Simulation summary

When a sheet of MgI<sub>2</sub>O<sub>6</sub> [P3, #143] (number of layers: 1) is calculated with PBE+D3(BJ) (remark: doubtful), the IP is 8.78 eV. When a sheet of Bi<sub>2</sub>Sb<sub>2</sub>S<sub>3</sub>Te<sub>3</sub> is calculated with HSE06@PBE (remark: doubtful), the IP is 5.68 eV. We ran PBE+D3(BJ) on an ultrathin sheet of Br2 Cd1 Cl2 Mg1 [No. 8] (2L) (remark: doubtful) and found that its IP is 7.23 eV. We ran HSE06 on a 2D form of Ga4TeSeS2 and found that its IP is 6.17 eV. We ran PBE+D3(BJ) on a sheet of indium bromide InBr<sub>3</sub> [C2/m, #12] (2 ML) and found that its IP is 7.21 eV. When a neutral N vacancy in a sheet of BN (32 atoms/cell) is calculated with MS2, the IP is 3.07 eV. We ran HSE06@PBE on a sheet of hafnium tin sulfide Hf<sub>2</sub>SnS<sub>6</sub> [C2/m, #12] (number of layers: 1) and found that its IP is 7.15 eV. When a sheet of BiSbSeTe2 [P2/m] (3 layers) is calculated with PBE+D3(BJ), the IP is 4.79 eV. When a sheet of HfSSe [P3m1, #156] (2 ML) is calculated with LDA (remark: doubtful), the IP is 5.92 eV. When a sheet of BiSbTe3 [R3m] (2 layers) is calculated with PBE+D3(BJ) (remark: doubtful), the IP is 4.85 eV. When a sheet of Mo<sub>3</sub>SSe<sub>5</sub> [Cm, #8] (3 ML) is calculated with PBE+D3(BJ) (remark: doubtful), the IP is 4.55 eV. When the (11-20) GaAlAsSb surface [P3m1, #156] (6.3 Å thick film) is calculated with LDA, the IP is 5.16 eV. We ran PBEsol on the (1 0 0) face of gallium aluminum arsenide Ga<sub>2</sub>AlAs<sub>3</sub> [Imm2, #44] (6.0 Å thick film) and found that its IP is 5.15 eV. When the (0 0 1) rock-salt TlBr surface [Fm-3m, #225] (6.8 Å thick film) is calculated with r2SCAN+SOC, the IP is 5.78 eV. When the (0 1 0) In<sub>2</sub>AlAs<sub>2</sub>Sb surface [Imm2, #44] (8.6 Å thick film) is calculated with HSE06, the IP is 5.06 eV. When the (11-20) ordered InP<sub>0.5</sub>Sb<sub>0.5</sub> surface [P3m1, #156] (8.7 Å thick film) is calculated with PBEsol, the IP is 4.97 eV.